At the r²SCAN level, the (111) TiCo₅ surface (P4/mmm, No. 123) shows a specific surface energy of 2.68 J/m2.